| Compound | Space group | Case | Method | Remark | Result |
|---|---|---|---|---|---|
| Zr₂GaB | R3̄m | -1% equibiaxial strain in (112̄0) | SevenNet-l3i5 (machine-learned potential) | - | elastic strain energy 1.820 meV per atom; average in-plane stress (tensile positive) -1.659 GPa |
| HfTiBr₆ | P3̄1m | +4.5% equibiaxial strain in (112̄0) | rev-vdW-DF2 | doubtful | elastic strain energy 14.45 meV per atom; average in-plane stress (tensile positive) 1.715 GPa |
| Bi2Ir2O7 | Fd-3m | -1.6% uniaxial strain along [111] | PET-MAD-S 1.6 (machine-learned potential) | - | elastic strain energy 2.360 meV per atom; axial stress under uniaxial loading (tensile positive) -3.833 GPa |
| Nb₂Se₃ | P2₁/m | +1.2% equibiaxial strain in (100) | MACE-MPA-0 (machine-learned potential) | - | elastic strain energy 2.421 meV per atom; average in-plane stress (tensile positive) 1.516 GPa |
| In₃AlGaPAs₄ | C2 | -4.5% equibiaxial strain in (100) | DFT (PBEsol) | - | elastic strain energy 32.36 meV per atom; average in-plane stress (tensile positive) -4.679 GPa |
| ZrNbFe₂P₂ | Pmn2₁ | shear strain of +1.5% between the [001] and [010] directions | DFT (r2SCAN) | - | elastic strain energy 1.408 meV per atom; shear component of the stress tensor 2.268 GPa |
| IrRuZnGa | F4̄3m | -2% equibiaxial strain in (110) | CHGNet 0.3.0 (machine-learned potential) | - | elastic strain energy 7.312 meV per atom; average in-plane stress (tensile positive) -4.766 GPa |
| 3R graphite (C) | - | uniaxial strain ∥ [0001]: -2% | rev-vdW-DF2 | - | elastic strain energy 0.577 meV per atom; axial stress under uniaxial loading (tensile positive) -0.905 GPa |
| BAl₆P₂As₅ | Imm2 | +0.5% equibiaxial strain in (001) | GFN1-xTB (tight binding) | - | elastic strain energy 0.318 meV per atom; average in-plane stress (tensile positive) 0.512 GPa |
| ZrTeS₂ | Pm | (001) biaxial strain, ε∥ = +3%, ε⊥ = 0 | r2SCAN+D3(BJ) | - | elastic strain energy 13.86 meV per atom; average in-plane stress (tensile positive) 2.816 GPa |
| BTe3O3F15 | P63/m | -3% biaxial strain in the (0001) plane | r2SCAN+D3(BJ) | - | elastic strain energy 4.841 meV per atom; average in-plane stress (tensile positive) -2.043 GPa |
| NiCu₄Al₂ | R3̄m | ε = +2.4% along [112̄0], all other strain components zero | SevenNet-l3i5 (machine-learned potential) | - | elastic strain energy 4.156 meV per atom; axial stress under uniaxial loading (tensile positive) 4.220 GPa |